gamma titanium aluminide, uniaxial [001] strain of -3% / EAM (force field) / strain energy 5.624 meV atom⁻¹ / applied uniaxial stress (σ > 0 for tension) -3.371 GPa
Ga2 S1 Te3 Tl2 (space group P3m1, #156) / BEEF-vdW / atomic volume 34.9 Å^3/atom
tetradymite-type Hf2PTe2 / BEEF-vdW / lowest optical phonon frequency at Γ (imaginary shown as negative) 65.21 cm^-1
Al1 Ga1 N2 (space group Cm, #8) / GGA-PBEsol / calculated minimum direct energy gap 2.887 eV
Ca2 O6 Sc1 Ta1 (space group I4/m, #87) / WC / calculated band gap 3.61 eV
Ga2 Mg1 N4 Sn1 (space group Pmm2, #25) / r2SCAN+D3(BJ) / conduction-band effective mass 0.14 m_e
Pt2 Se5 Ta1 Te1 (space group Cm, #8) / BEEF-vdW / atomic volume 24.4 Å^3/atom
Ag5 Br1 I4 (space group I4/mmm, #139), (110)-plane biaxial strain: -1% / r2SCAN+D4 / calculated band gap 1.13 eV
Ba1 O8 S2 Sr1 (space group R-3, #148), external pressure of 15 GPa / r²SCAN (remark: without LO-TO splitting) / highest-frequency Γ mode without LO–TO splitting 1194 cm^-1
Cd2 Se3 Zn1 (space group Cm, #8) / HSE / atomic volume 27.0 Å^3/atom
CdZn2S3 (space group I-4m2), +3% biaxial strain in the (001) plane / r²SCAN / κ_l,avg (300 K) 10.67 W/(m K) / κ_ph(300 K) perpendicular to the c axis 11.77 W/(m K) / average κ_L at 300 K (isotopically pure) 11.20 W/(m K)
Ag1 Cl3 Sn1 (space group P1, #1) / GGA-PBEsol / bulk elastic modulus 14 GPa
Al1 Au1 Ni2 (space group P4/mmm, #123), keeping the Ni2AuGa lattice / OFR2 / total magnetic moment per atom 0.00 μB per atom
In1 Rb1 S2 (space group I4/mcm, #140) / GGA-PBEsol / lowest optical phonon frequency at Γ (imaginary shown as negative) 63.37 cm^-1 / mean electronic dielectric constant ε_∞ 4.937 / long-wavelength refractive index n_∞ averaged over polarisation directions 2.222 / signed birefringence (n_ε − n_ω) 0.304
Ag1 Au1 Na2 Se2 (space group P-6m2, #187) / WC / atomic volume 22.5 Å^3/atom
Hf1 S4 Se6 Sn4 (space group P3m1, #156) / rVV10 / atomic volume 25.5 Å^3/atom
Co1 Mn1 Zn4 (space group P4/mmm, #123), -3% strain along the [100] axis, no transverse cell relaxation / vdW-DF2 (remark: doubtful) / spin polarisation near the Fermi level -17.44 %
SrCaCu2 (space group Fm-3m) / HSE / lowest optical phonon frequency at Γ (imaginary shown as negative) 58.67 cm^-1
Ba1 La1 Nb2 O6 (space group P4/mmm, #123) / HSE / calculated band gap 0.00 eV
S1 Se3 Tl3 V1 (space group R3m, #160) / GGA-PBEsol / atomic volume 27.5 Å^3/atom
NaAg2GaCl6 (space group R3) / r²SCAN / orientationally averaged effective hole mass (harmonic average) 2.897 m_e
C2 Si2 Ta1 Ti3 (space group Pmm2, #25) / r2SCAN+SOC / density of electronic states g(E) within roughly 0.2 eV on either side of the Fermi level 0.537 states/eV per atom
Mg3 O4 Zn1 (space group Pmm2, #25), (001)-plane biaxial strain: +1.5% / mTASK / calculated minimum direct energy gap 4.966 eV
LiCuAl2Te4 (space group I-4) / r2SCAN+D4 / calculated minimum direct energy gap 2.041 eV
Nb1 W3 (space group Immm, #71), external pressure of 8 GPa / r²SCAN / atomic volume 15.9 Å^3/atom
Cr3 Hf2 Mn1 (space group R-3m, #166), +3.6% strain along the [11-20] axis, no transverse cell relaxation / r²SCAN / mean nearest-neighbour distance 2.627 angstrom / shortest center-to-vertex distance in the Mn coordination polyhedron 2.481 angstrom / longest Mn bond length in the first coordination shell 2.503 angstrom
hexagonal gadolinia, -3.6% (10-10) biaxial strain, out-of-plane dimension fixed / rigid-ion Morse (force field) / lowest optical phonon frequency at Γ (imaginary shown as negative) 99.25 cm^-1
S4 Te2 Zr3 (space group P-3m1, #164), (0001)-plane biaxial strain: -1% / HSE / calculated band gap 0.00 eV
Ra3 Se4 Sr1 (space group Cmmm, #65) / WC / calculated minimum direct energy gap 2.067 eV
Al4 Sc3 Si4 Y1 (space group Cm, #8) / DFT-LDA / density of electronic states g(E) within roughly 0.4 eV on either side of the Fermi level 0.349 states/eV per atom
LaCuO3 (space group R-3c), +1.2% uniaxial strain along [0001] / PBEsol+DMFT / calculated band gap 0.00 eV
Hg4 Mg1 Se4 Te1 (space group I-4m2, #119), (001)-plane biaxial strain: +2.4% / PET-OMat-S (machine-learned potential) (remark: without LO-TO splitting) / highest-frequency Γ mode without LO–TO splitting 253 cm^-1